First-principles data

Q: What does r²SCAN on r²SCAN+rVV10 geometries give for P-3m1 HfS2 doped with 6.2×10^20 cm^-3 Nb on Hf sites (4.17% substitution) (bulk layered crystal, periodic array of neutral dopants, at the undoped r2SCAN+rVV10 lattice, site symmetry 2/m, no spin-orbit coupling) (remark: not checked against measurements; another form is close in energy, and other methods may prefer it)?
A: The theoretical mean energy of the second-lowest majority-spin Nb d level in the gap (above the valence band edge) is 1.25 eV, the theoretical bottom of the second-lowest majority-spin Nb d level in the gap (above the valence band edge) is 1.12 eV, the theoretical top of the second-lowest majority-spin Nb d level in the gap (above the valence band edge) is 1.32 eV, the filling of the second-lowest majority-spin Nb d level in the gap is 0.0 % and the share on Nb of the second-lowest majority-spin Nb d level in the gap is 53 %.